Calculated properties

crystal & system & method & remark & result \\
\hline
amorphous HfO2 with 6.7 OH per nm² & reaction HfI4 → HfI4* (between the inhibitors) at a full inhibitor layer of (dimethylamino)trimethylsilane (bound by SiMe3(NMe2) + H* → SiC3H9* + C2H7N; 2.5 per nm²), less one molecule per cell,, 1.19 nm² cell & ωB97M-V//r2SCAN+rVV10 & not checked against measurements; one patch of a glass that a learned potential made & E(adsorbed products) − E(separated reactants) -2.46 eV \\
acac-release step BH$_2$OC(CH$_3$)(CHC(CH$_3$)(O))* ⟶ acac* + BH$_2$* at the Mo(111) surface & acac: acetylacetonate & rev-vdW-DF2 & not checked against measurements & reaction energy with each species adsorbed separately -0.80 eV \\